Pd8Te (I4/mmm), +0.75% uniaxial strain along [110] by MACE-MPA-0 (machine-learned potential) => volume 16.0 Å³/atom
Ce2O2Cl5 (Cmmm), -1.5% biaxial strain in the (010) plane by SevenNet-l3i5 (machine-learned potential) => volume 29.0 Å³/atom
B2 IrAl (Pm-3m) by PET-OMat-S (machine-learned potential) => volume 13.7 Å³/atom
BeHg2Te2Se (Cm) by PET-MAD-S 1.6 (machine-learned potential) => volume 29.1 Å³/atom
Ta2N (ditantalum nitride) (P-31m) by DFT-HSE06 => volume 13.2 Å³/atom
Ti5TaRu6 (Cmmm), -2% biaxial strain in the (100) plane by DFT-r2SCAN => volume 14.3 Å³/atom
GaAlPAs (Pmm2), -1% biaxial strain in the (001) plane by GFN1-xTB (tight binding) => volume 22.0 Å³/atom
YTiTaO6 (yttrium titanium tantalate) (P-31c) by DFT-r2SCAN => volume 12.5 Å³/atom
ZnAl2SnN4 (Pm), +2% biaxial strain in the (001) plane by DFT-PBEsol => volume 12.2 Å³/atom
ZnNi5 (P-62m) by PET-OMat-S (machine-learned potential) => volume 11.2 Å³/atom
Ti3V2N4 (C2/m), at 16 GPa by DFT-PBEsol => volume 9.3 Å³/atom
PbSn2S3 (P-3m1), -2.25% uniaxial strain along [1-100] by DFT-r2SCAN => volume 25.0 Å³/atom
Bi3SbS2Te4 (R3m), -2.4% biaxial strain in the (0001) plane by HSE06+D3 => volume 30.2 Å³/atom
Sc2Ru6B (Fm-3m) by r2SCAN-L => volume 14.4 Å³/atom
Sc2Cu2In (P4/mbm) by PET-MAD-S 1.6 (machine-learned potential) => volume 17.9 Å³/atom
Ir3Fe3Cu2 (Cmmm), -3.6% biaxial strain in the (001) plane by DFT-PBEsol => volume 12.0 Å³/atom
Au2PSe (R-3m) by vdW-DF3-opt2 => volume 18.8 Å³/atom
CaIn2GeCl6 (R3) by AM05 => volume 29.3 Å³/atom
C2HgN2Se2 (C2/m) by r2SCAN+D3(BJ) => volume 21.4 Å³/atom
In5AlAs6 (P3m1) by DFT-PBEsol => volume 27.3 Å³/atom
SnSi4C (Imm2) by DFT-r2SCAN => volume 18.5 Å³/atom
Sc5RhZn4 (P4/mmm) by PET-OMAD-S (machine-learned potential) => volume 17.6 Å³/atom
Ti2ZrRuN4 (P-6m2), at 9 GPa by PET-MAD-S 1.6 (machine-learned potential) => volume 10.1 Å³/atom
Fe3Ni2 (P4/mmm), +1.6% uniaxial strain along [100] by DFT-PBEsol => volume 10.9 Å³/atom
C2H6N10S2 (P-1), at 1.5 GPa by HSE06+D3(BJ) => volume 9.9 Å³/atom
Co2PtAl3 (P4/mmm) by mBEEF => volume 12.1 Å³/atom
SiZr3O8 (P-4m2) by DFT-PBEsol => volume 10.6 Å³/atom
LiCuHgSiS4 (I-4) by HSE12s => volume 20.0 Å³/atom
TaV7 (I4/mmm), at 12 GPa by PET-MAD-S 1.6 (machine-learned potential) => volume 13.1 Å³/atom
ScHfLuTi5 (Amm2) by DFT-r2SCAN => volume 20.0 Å³/atom
Cs2YScSe4 (P-3m1), +3.6% biaxial strain in the (11-20) plane by DFT-r2SCAN => volume 32.6 Å³/atom
Ba2Ta3O8 (C2/m) by DFT-r2SCAN => volume 15.6 Å³/atom